{"formula": "8-layer WSe2 with AbA BcB CaC AbA BcB CaC AbA BcB stacking", "case": "atomic planes listed from the bottom, A/B/C for anions and a/b/c for cations", "xc": "LDA", "remark": "not checked against measurements", "out-of-plane distance between the interfacial atomic planes of layers 1 and 2 from the bottom [Å]": 3.081, "out-of-plane distance between the interfacial atomic planes of layers 2 and 3 from the bottom [Å]": 3.087, "out-of-plane distance between the interfacial atomic planes of layers 3 and 4 from the bottom [Å]": 3.087, "out-of-plane distance between the interfacial atomic planes of layers 4 and 5 from the bottom [Å]": 3.088, "out-of-plane distance between the interfacial atomic planes of layers 5 and 6 from the bottom [Å]": 3.087, "out-of-plane distance between the interfacial atomic planes of layers 6 and 7 from the bottom [Å]": 3.086}
{"formula": "w-AlN", "case": "vacancy–O defect pair (V_{Al}–O_{N}), charge +1, spin 3/2, about Cs symmetry, nucleus: Al with 4 N at 1.87 to 1.89 Å, 1.89 Å from the atom with the most spin, mean of 2 alike", "xc": "DD-PBE0 on HSE06 geometries", "remark": "a state with opposed spins is lower; the ground state is unsure", "quadrupole coupling constant C_Q(²⁷Al) [MHz]": 4.17, "net spin within the atom's Voronoi cell [electrons]": 0.000}
{"formula": "the reaction HCO* → CO* + H* on N/Ti-terminated TiN(100)", "xc": "optB88-vdW//rev-vdW-DF2", "remark": "the same calculation in rev-vdW-DF2 missed its lab check", "activation energy (E_a) relative to the adsorbed reactant state [eV]": 0.51}
{"formula": "Ru", "sg": "P63/mmc", "case": "step along [-12-10] (that of faces tilted towards (0001)) on the (10-11) surface, unreconstructed, terrace ending in a close pair of planes, one layer high, from the vicinal (30-34) surface with terraces 15.6 Å wide, lowest-energy edge termination in PBEsol, whose least coordinated atom is Ru with 7 neighbours", "xc": "LDA on rescaled PBEsol geometries", "remark": "such dipoles came out smaller than the few measured ones", "step dipole moment per repeat unit (positive when it reduces the work function) [D]": 0.175}